HSE06 hybrid DFT run on Al4AuPt (P4/mmm, no. 123) (remark: doubtful: the cell and its end members may not have kept one structure) finished: E_mix (ref. AuAl2 and PtAl2, both Fm-3m) = 0.746 meV per atom